Simulation summary

r2SCANh run on sulvanite VCu₃S₄ finished: enthalpy of formation = -0.75 eV/atom
r2SCAN meta-GGA run on MnPd₃O₈ (manganese palladium oxide) (space group R3̄m, no. 166) finished: cell volume per atom = 12.5 Å³ per atom
r2SCAN+rVV10 run on CuMnGaSe₃ (copper manganese gallium selenide) (space group Cm, no. 8) finished: maximum local moment m_max = 4.20 μ_B, spontaneous magnetization = 0.00 T, ferromagnetic stabilization energy relative to the lowest competing magnetic order = -53 meV per magnetic atom
r2SCAN meta-GGA run on BaMg2Cl6 (space group P-31m) finished: cell volume per atom = 27.4 Å³ per atom
r2SCAN meta-GGA run on Li-Cu compound Li₃Cu₁₃ (space group Im3̄m, no. 229), (111) face finished: E_surf = 1.31 J/m²
r2SCAN meta-GGA run on Fe3Pd4 (space group I4/mmm) finished: bulk modulus K = 179 GPa
a photovoltaic cell's simulation (drift-diffusion from r2SCAN+rVV10 and HSE06, with an input set by hand) run on orthorhombic zinc tin nitride (space group Pna2₁, no. 33), light: lamp, lifetime: 1, gap: HSE06, bands: semilocal, electron mobility: 590, hole mobility: 22 (remark: with an input set by hand) finished: PV cell efficiency (lamp illumination) = 17.9 %, PV cell open circuit voltage under lamp irradiation = 0.54 V, Isc per watt of incident lamp light = 458 mA/W, fill factor under lamp illumination = 72 %
r2SCAN meta-GGA run on L11 NiCu (space group R-3m) (remark: the magnetic order is undecided) finished: magnetic moment per atom = 0.00 μB/atom
r2SCAN meta-GGA run on LaMn2GeN (space group Cmcm) finished: mass density = 6.69 g cm⁻³, energy above the lowest-energy combination of other phases = -99 meV atom⁻¹, crystal binding energy relative to isolated atoms = 4.70 eV/atom
r2SCAN meta-GGA run on Co₃Ga₂Ge₂ (cobalt gallium germanide) (space group Immm, no. 71), (011) face finished: E_surf = 1.31 J/m²
r2SCAN+rVV10 run on LaI4 (space group P-1), (001) surface finished: E_vac − E_VBM (semilocal DFT) = 6.52 eV, semilocal EA = 4.84 eV
r2SCAN meta-GGA run on Li₅TlCl₈ (lithium thallium chloride) (space group Cmmm, no. 65) finished: shear modulus G = 13 GPa, Young's modulus = 33 GPa
r2SCAN+U run on TbMnO₄ (terbium manganese oxide) (space group I4₁/amd, no. 141) finished: shear modulus G = 51 GPa, Young's modulus = 137 GPa
r2SCAN meta-GGA run on disodium selenide (space group P6₃/mmc, no. 194) finished: magnetic moment per atom = 0.00 μB/atom
r2SCAN meta-GGA run on Ta-Mn-Pt compound TaMn₂Pt₉ (space group P4/mmm, no. 123) finished: bulk modulus K = 242 GPa
r2SCAN+rVV10 run on CsNa3P4O12·4H2O (space group Imm2) finished: bulk modulus K = 34 GPa